Calculated properties

We ran PET-OMat-S (machine-learned potential) on RbK3Se2Br12 (P-4m2) and found that its highest Gamma-point phonon wavenumber of the calculated cell is 211.3 1/cm.